Simulation summary

crystal, space group, system, method, remark, result
CsCl-type ZrZn, -, -, HSE06, -, calculated gap between filled and empty levels 0.000 eV
trigonal SrRuOsO6, "P312, #149", -, SevenNet-l3i5 (machine-learned potential), -, energy of formation -1.5 eV/atom
wurtzite ZnTe, -, "nickel dopant on a zinc site, substituted fraction x = 1/18", r²SCAN+rVV10, "doubtful: the run may have ended in a false, metastable or unconverged electronic or spin state", substitution energy 1.5 eV
cubic Ba2Sr6Au, "Fm-3m, #225", -, HSE06, -, density of states within about 0.4 eV of the Fermi level 0.968 states/eV per atom
orthorhombic AgAlSeS, "I2_12_12_1, #24", -, rSCAN, -, volume 23 Å³/atom
In2GaSe3, C2/m, "Pb substituting for Ga, 1 in 6", HSE06+D3(BJ), -, calculated widest gap near the Fermi level 0.857 eV; calculated gap between filled and empty levels 0.000 eV
tetragonal ScHf4Rh5(101) surface, "P4/mmm, #123", 12.6 Å thin film, r2SCAN, -, density of states within about 0.2 eV of the Fermi level 0.763 states/eV per atom
tetragonal Ti4CuAl, "P4/mmm, #123", "neutral copper antisite on the titanium site (next to 4 Al and 8 Ti), supercell of 24 atoms", vdW-DF, "doubtful: the average over energy may be far from the value at the Fermi level itself, and can even change the other way", density of states within about 0.4 eV of the Fermi level 0.951 states/eV per atom
orthorhombic Fr2As3, "Fmmm, #69", -, PBEsol, doubtful: the gap is so narrow that the bands may be inverted, mean electron mass 0.35 m_e
HgZnSTe, P3m1, "neutral Zn vacancy (site 1 of 3), 36-atom cell, from the pure elements", r2SCAN, -, defect formation energy 2.6 eV
tetragonal SrMgPdSi2, "I-4m2, #119", -, SevenNet-0 (machine-learned potential), -, elastic constant C44 30.63 GPa; Poisson's ratio (Hill average) 0.340; longitudinal speed of sound in a polycrystal 4.859 km/s; transverse speed of sound in a polycrystal 2.393 km/s; elastic Debye temperature 293.5 K
monoclinic Cu2SnTe3, "Cm, #8", "sodium dopant on a tin site, substituted fraction x = 1/5", r2SCAN, -, density of states within about 0.4 eV of the Fermi level 0.342 states/eV per atom